crystal; system; theory; remark; result
amorphous form of InGaZnO₄; O atom (bonded to 2 In and 1 Ga at 1.85 to 2.13 Å), defect-free, quenched sample 5; LAK on r²SCAN geometries; "such values missed their lab check; a learned potential made the glass"; NQCC C_Q for ¹⁷O 4.76 MHz
amorphous In-Ga-Zn oxide (In:Ga:Zn = 5:1:6); O atom (bonded to 1 In, 1 Ga and 2 Zn at 1.80 to 2.15 Å), defect-free, quenched sample 2; HSE06 on r²SCAN geometries; "such values missed their lab check; a learned potential made the glass"; NQCC C_Q for ¹⁷O 2.67 MHz
non-crystalline In–Ga–Zn oxide with [In]:[Ga]:[Zn] = 3:1:2; "O atom (bonded to 1 In, 1 Ga and 2 Zn; 2.71 Å from the defect) at an O vacancy holding one H (charge +1; as H on metal; the missing O was bonded to 3 In; nearest metals In at 2.1 Å, In at 2.2 Å, In at 2.6 Å, Zn at 3.3 Å and Zn at 3.5 Å)"; HSE06 on r²SCAN geometries; "such values missed their lab check; a learned potential made the glass; the sign means little, as η is near 1"; NQCC C_Q for ¹⁷O -3.89 MHz
non-crystalline In–Ga–Zn oxide with [In]:[Ga]:[Zn] = 2:1:2; "O atom (bonded to 2 In and 1 Zn; 2.91 Å from the defect) at interstitial H (charge -1; as H on metal; nearest metals Zn at 1.7 Å, Zn at 1.7 Å, In at 2.7 Å, In at 3.2 Å and Zn at 3.4 Å)"; HSE06 on r²SCAN geometries; "such values missed their lab check; a learned potential made the glass; usually not the lowest form at this charge"; NQCC C_Q for ¹⁷O -2.98 MHz
non-crystalline In–Ga–Zn oxide with [In]:[Ga]:[Zn] = 1:1:4; "O atom (bonded to 2 In, 1 Ga and 1 Zn; to 1 In, 1 Ga and 2 Zn without the defect; 2.71 Å from the defect) at interstitial H (charge +1; as a hydroxyl; nearest metals Zn at 2.5 Å, In at 2.6 Å, Ga at 2.7 Å, In at 2.8 Å and Zn at 2.9 Å)"; LAK on r²SCAN geometries; "such values missed their lab check; a learned potential made the glass"; NQCC C_Q for ¹⁷O 2.14 MHz
non-crystalline In–Ga–Zn oxide with [In]:[Ga]:[Zn] = 4:2:3; O atom (bonded to 3 In and 1 Zn at 2.00 to 2.26 Å), defect-free, quenched sample 4; HSE06 on r²SCAN geometries; "such values missed their lab check; a learned potential made the glass"; NQCC C_Q for ¹⁷O -3.59 MHz
amorphous In-Zn-O with In:Zn = 1:3; "O atom (bonded to 1 In and 3 Zn; 3.28 Å from the defect) at an O vacancy holding two H (charge 0; as two H on metals; the missing O was bonded to 1 In and 3 Zn; nearest metals Zn at 2.1 Å, Zn at 2.1 Å, Zn at 2.3 Å, In at 2.3 Å and Zn at 3.2 Å)"; HSE06 on r²SCAN geometries; "such values missed their lab check; a learned potential made the glass; the sign means little, as η is near 1"; NQCC C_Q for ¹⁷O 1.27 MHz
amorphous form of Ga₂O₃; O atom (bonded to 4 Ga at 1.82 to 2.28 Å), defect-free, quenched sample 2; r2SCAN meta-GGA; "such values missed their lab check; a learned potential made the glass"; "NQCC C_Q for ¹⁷O 2.59 MHz; electric-field-gradient (EFG) asymmetry η 0.85"
non-crystalline In–Ga–Zn oxide with [In]:[Ga]:[Zn] = 2:1:1; "O atom (bonded to 2 In and 1 Ga; 3.22 Å from the defect) at an O vacancy (charge +2; the missing O was bonded to 4 In; nearest metals In at 2.1 Å, In at 2.5 Å, In at 2.6 Å, In at 2.7 Å and Zn at 3.6 Å)"; HSE06 on r²SCAN geometries; "such values missed their lab check; a learned potential made the glass"; NQCC C_Q for ¹⁷O 4.82 MHz
non-crystalline In–Ga–Zn oxide with [In]:[Ga]:[Zn] = 1:3:6; "O atom (bonded to 3 Zn; to 4 Zn without the defect; 1.90 Å from the defect) at interstitial H (charge +1; as a hydroxyl; nearest metals Zn at 2.4 Å, Zn at 2.5 Å, Zn at 2.6 Å, Zn at 2.8 Å and Zn at 2.9 Å)"; HSE06 on r²SCAN geometries; "such values missed their lab check; a learned potential made the glass; includes a lasting rearrangement of the glass"; NQCC C_Q for ¹⁷O 3.03 MHz
amorphous In-Zn-O with In:Zn = 1:2; O atom (bonded to 2 In and 2 Zn at 1.99 to 2.24 Å), defect-free, quenched sample 2; r²SCAN with semicore states; "such values missed their lab check; a learned potential made the glass"; NQCC C_Q for ¹⁷O 2.43 MHz
non-crystalline In–Ga–Zn oxide with [In]:[Ga]:[Zn] = 10:1:1; "O atom (bonded to 4 In; 3.11 Å from the defect) at an O vacancy holding one H (charge +1; as H on metal; the missing O was bonded to 4 In; nearest metals In at 2.0 Å, In at 2.3 Å, In at 2.6 Å, In at 2.7 Å and Ga at 3.4 Å)"; LAK on r²SCAN geometries; "such values missed their lab check; a learned potential made the glass"; NQCC C_Q for ¹⁷O 3.11 MHz
amorphous In-Ga-Zn oxide (In:Ga:Zn = 2:2:1); O atom (bonded to 2 In and 1 Ga at 2.00 to 2.12 Å), defect-free, quenched sample 6; r²SCAN with semicore states; "such values missed their lab check; a learned potential made the glass"; NQCC C_Q for ¹⁷O 3.42 MHz
amorphous In2O3; O atom (bonded to 4 In at 2.14 to 2.30 Å), defect-free, quenched sample 3; HSE06 on r²SCAN geometries; "such values missed their lab check; a learned potential made the glass"; NQCC C_Q for ¹⁷O -2.47 MHz
amorphous In-Ga-O with In:Ga = 1:1; "O atom (bonded to 2 In and 1 Ga; 2.23 Å from the defect) at interstitial H (charge +1; as a hydroxyl; nearest metals Ga at 2.5 Å, Ga at 2.6 Å, In at 2.7 Å, In at 3.0 Å and In at 3.0 Å)"; HSE06 on r²SCAN geometries; "such values missed their lab check; a learned potential made the glass"; NQCC C_Q for ¹⁷O 5.70 MHz
non-crystalline In–Ga–Zn oxide with [In]:[Ga]:[Zn] = 3:1:1; "O atom (bonded to 4 In; 2.78 Å from the defect) at an O vacancy holding two H (charge 0; as two H on metals; the missing O was bonded to 1 In and 3 Zn; nearest metals Zn at 1.9 Å, Zn at 2.1 Å, In at 2.1 Å, Zn at 2.8 Å and Zn at 3.3 Å)"; r2SCAN meta-GGA; "such values missed their lab check; a learned potential made the glass"; "NQCC C_Q for ¹⁷O 1.74 MHz; electric-field-gradient (EFG) asymmetry η 0.73"